Computed values

When Rh3YB2 in P6/mmm, no. 191 is calculated with DFT (r2SCAN), the density is 8.87 g/cm³, the energy above competing phases is -1 meV/atom, the cohesive energy is 6.24 eV/atom and the states at Fermi level is 0.36 per eV per atom.
We ran r2SCAN+U on SrMnGeO5 in C2/c and found that its volume is 12 Å³ per atom.
We ran DFT-PBEsol on Mg2Ce2Ba2N5 in P-3m1, no. 164 and found that its formation energy is -1.0 eV per atom.
We ran DFT (r2SCAN) on Ni4GdCe in F-43m, no. 216 and found that its bulk modulus is 106 GPa.
When LiCrF4 in P21/c is calculated with DFT-PBE, the largest atomic moment is 2.34 μB, the magnetisation is 0.52 T and the lead of parallel spins over the best other order is 0.0 meV per magnetic atom.
We ran HSEsol on Cs3SbS3 in R3c, no. 161 and found that its calculated least direct gap is 3.41 eV, its calculated band gap with spin-orbit coupling is 3.31 eV, its density is 3.83 g/cm³ and its energy above competing phases is 15 meV/atom.
When AgSe2 in Pnnm, no. 58 is calculated with DFT (r2SCAN), the formation energy is -0.1 eV per atom.
When Fe5CoLi3F18 in P321, no. 150 is calculated with r2SCAN+U, the formation energy is -2.7 eV per atom.
We ran r2SCAN+D4 on S8O in Cmc21, no. 36 and found that its calculated least direct gap is 2.50 eV.
We ran hybrid DFT (HSE06) on VZnTlO4 in P63, no. 173 and found that its calculated least direct gap is 4.62 eV.
In the lab, MoTl2KF6 (Fm-3m) shows a density of 6 g/cm³ (elpasolite, powder). We ran DFT-PBE on MoTl2KF6 in Fm-3m, no. 225 and found that its density is 5.60 g/cm³, its energy above competing phases is 26 meV/atom and its cohesive energy is 4.01 eV/atom.
We ran hybrid DFT (HSE06) on Mg2BaAs2 in I4/mmm, no. 139 and found that its calculated band gap is 1.1 eV.
We ran PBE+D3 on (HClO)2(Cl2) in P21/c and found that its formation energy is -0.4 eV per atom.
When Bi2Ag2CaBa in P-3m1, no. 164 is calculated with HSE06+D3, the calculated band gap is 0.1 eV.
When MnCoN2 in I-42d, no. 122 is calculated with DFT (r2SCAN), the shear modulus is 59 GPa and the Young's modulus is 158 GPa.
We ran DFT (r2SCAN) on KSbKr2F6 in Fm-3m, no. 225 and found that its formation energy is -2.2 eV per atom.
When MgSiN2 (Pna21) is measured, the band gap is 5.6 eV (X-ray emission and absorption). We ran DD-r2SCANH on chalcopyrite MgSiN2 and found that its calculated band gap is 5.8 eV.
When Ni3Hg2F15 in P1, no. 1 is calculated with r2SCAN+U, the largest atomic moment is 2.11 μB and the magnetisation is 0.14 T.
We ran r2SCANh on AlSiCN in P3m1 and found that its net magnetic moment is 0.0 μB per atom.
When P3N5 (amorphous) is measured, the optical gap is 5.1 eV (film, approximate value). We ran DFT (r2SCAN) on δ-P3N5 and found that its calculated band gap is 2.6 eV.
We ran DFT-PBE on TiMnLiO4 in C2/c, no. 15 and found that its density is 3.85 g/cm³, its energy above competing phases is 23 meV/atom and its cohesive energy is 5.69 eV/atom.
When BeSrS2 in I-42d, no. 122 is calculated with DFT-PBE, the formation energy is -1.5 eV per atom.
When BiLaS3 in Pnma, no. 62 is calculated with HSE06+D3, the volume is 24 Å³ per atom.
We ran r2SCAN+rVV10 on MoYSbO6 in P-421m, no. 113 and found that its volume is 14 Å³ per atom.